Co₅CuAl₆ in Cmmm by HSE06 -> density of electronic states g(E) within roughly 0.4 eV on either side of the Fermi level 0.253 states/eV per atom, spin polarization near EF 2.58 %, largest local magnetic moment (spin contribution) 1.193 Bohr magnetons